G0W0@ωB97X-D3(BJ)//ωB97X-D3(BJ) gives gaseous YCl2(NCO) (name: dichloro(isocyanato)yttrium) (remark: not checked against measurements) a binding energy of occupied level 7 (counted from the highest, with levels of like energy grouped) of 15.8 eV, a binding energy of occupied level 8 (counted from the highest, with levels of like energy grouped) of 17.5 eV, a binding energy of occupied level 9 (counted from the highest, with levels of like energy grouped) of 24.1 eV, a binding energy of occupied level 10 (counted from the highest, with levels of like energy grouped) of 28.2 eV, a binding energy of occupied level 11 (counted from the highest, with levels of like energy grouped) of 33.8 eV and a binding energy of occupied level 12 (counted from the highest, with levels of like energy grouped) of 34.2 eV.
G0W0@ωB97X-D3(BJ)//ωB97X-D3(BJ) gives gaseous HfCp(NH2)2 (name: diamido(cyclopentadienyl)hafnium) (remark: not checked against measurements) a binding energy of occupied level 7 (counted from the highest, with levels of like energy grouped) of 13.7 eV, a binding energy of occupied level 8 (counted from the highest, with levels of like energy grouped) of 13.8 eV, a binding energy of occupied level 9 (counted from the highest, with levels of like energy grouped) of 15.5 eV, a binding energy of occupied level 10 (counted from the highest, with levels of like energy grouped) of 17.5 eV, a binding energy of occupied level 11 (counted from the highest, with levels of like energy grouped) of 18.0 eV and a binding energy of occupied level 12 (counted from the highest, with levels of like energy grouped) of 22.5 eV.
G0W0@ωB97X-D3(BJ)//ωB97X-D3(BJ) predicts that gaseous SiH2(OtBu) (name: (tert-butoxo)dihydridosilicon) (remark: not checked against measurements) has a binding energy of occupied level 7 (counted from the highest, with levels of like energy grouped) of 13.1 eV, a binding energy of occupied level 8 (counted from the highest, with levels of like energy grouped) of 13.4 eV, a binding energy of occupied level 9 (counted from the highest, with levels of like energy grouped) of 13.6 eV, a binding energy of occupied level 10 (counted from the highest, with levels of like energy grouped) of 14.4 eV, a binding energy of occupied level 11 (counted from the highest, with levels of like energy grouped) of 15.4 eV and a binding energy of occupied level 12 (counted from the highest, with levels of like energy grouped) of 15.6 eV.
G0W0@ωB97X-D3(BJ)//ωB97X-D3(BJ) gives gaseous SiMe2Cl2 (name: dichlorodimethylsilane) a binding energy of occupied level 7 (counted from the highest, with levels of like energy grouped) of 15.2 eV and a binding energy of occupied level 8 (counted from the highest, with levels of like energy grouped) of 17.0 eV.
G0W0@ωB97X-D3(BJ)//ωB97X-D3(BJ) gives gaseous SiF (name: fluorosilylidyne radical) (remark: not checked against measurements) a binding energy of occupied level 7 (counted from the highest, with levels of like energy grouped) of 37.3 eV.
G0W0@ωB97X-D3(BJ)//ωB97X-D3(BJ) predicts that gaseous PMe2(iPr) (name: isopropyldimethylphosphine) has a binding energy of occupied level 7 (counted from the highest, with levels of like energy grouped) of 14.1 eV, a binding energy of occupied level 8 (counted from the highest, with levels of like energy grouped) of 14.7 eV, a binding energy of occupied level 9 (counted from the highest, with levels of like energy grouped) of 15.4 eV, a binding energy of occupied level 10 (counted from the highest, with levels of like energy grouped) of 15.6 eV, a binding energy of occupied level 11 (counted from the highest, with levels of like energy grouped) of 17.4 eV and a binding energy of occupied level 12 (counted from the highest, with levels of like energy grouped) of 19.7 eV.
G0W0@ωB97X-D3(BJ)//ωB97X-D3(BJ) gives gaseous GeFCl (name: chlorofluorogermylene) a binding energy of occupied level 7 (counted from the highest, with levels of like energy grouped) of 18.2 eV.
G0W0@ωB97X-D3(BJ)//ωB97X-D3(BJ) gives gaseous WF4(NH2) (name: amidotetrafluorotungsten) (remark: not checked against measurements) a binding energy of occupied level 7 (counted from the highest, with levels of like energy grouped) of 15.9 eV, a binding energy of occupied level 8 (counted from the highest, with levels of like energy grouped) of 16.3 eV, a binding energy of occupied level 9 (counted from the highest, with levels of like energy grouped) of 16.5 eV, a binding energy of occupied level 10 (counted from the highest, with levels of like energy grouped) of 17.0 eV, a binding energy of occupied level 11 (counted from the highest, with levels of like energy grouped) of 17.9 eV and a binding energy of occupied level 12 (counted from the highest, with levels of like energy grouped) of 18.6 eV.
G0W0@ωB97X-D3(BJ)//ωB97X-D3(BJ) predicts that gaseous CrF2 (name: chromium difluoride) (remark: not checked against measurements) has a binding energy of occupied level 7 (counted from the highest, with levels of like energy grouped) of 15.0 eV, a binding energy of occupied level 8 (counted from the highest, with levels of like energy grouped) of 15.4 eV, a binding energy of occupied level 9 (counted from the highest, with levels of like energy grouped) of 15.8 eV and a binding energy of occupied level 10 (counted from the highest, with levels of like energy grouped) of 35.2 eV.
G0W0@ωB97X-D3(BJ)//ωB97X-D3(BJ) gives gaseous Si2H5(NiPr2) (name: (diisopropylamino)disilane) a binding energy of occupied level 7 (counted from the highest, with levels of like energy grouped) of 12.3 eV, a binding energy of occupied level 8 (counted from the highest, with levels of like energy grouped) of 12.6 eV, a binding energy of occupied level 9 (counted from the highest, with levels of like energy grouped) of 12.9 eV, a binding energy of occupied level 10 (counted from the highest, with levels of like energy grouped) of 13.3 eV, a binding energy of occupied level 11 (counted from the highest, with levels of like energy grouped) of 13.7 eV and a binding energy of occupied level 12 (counted from the highest, with levels of like energy grouped) of 14.3 eV.
G0W0@ωB97X-D3(BJ)//ωB97X-D3(BJ) predicts that gaseous GeMe2Et (name: ethyldimethylgermanium) (remark: not checked against measurements) has a binding energy of occupied level 7 (counted from the highest, with levels of like energy grouped) of 13.8 eV, a binding energy of occupied level 8 (counted from the highest, with levels of like energy grouped) of 14.1 eV, a binding energy of occupied level 9 (counted from the highest, with levels of like energy grouped) of 14.5 eV, a binding energy of occupied level 10 (counted from the highest, with levels of like energy grouped) of 15.3 eV, a binding energy of occupied level 11 (counted from the highest, with levels of like energy grouped) of 15.6 eV and a binding energy of occupied level 12 (counted from the highest, with levels of like energy grouped) of 16.1 eV.
G0W0@ωB97X-D3(BJ)//ωB97X-D3(BJ) gives gaseous RhI3 (name: rhodium triiodide) (remark: not checked against measurements; a ground state's spin is unsure) a binding energy of occupied level 7 (counted from the highest, with levels of like energy grouped) of 11.9 eV, a binding energy of occupied level 8 (counted from the highest, with levels of like energy grouped) of 20.9 eV and a binding energy of occupied level 9 (counted from the highest, with levels of like energy grouped) of 21.5 eV.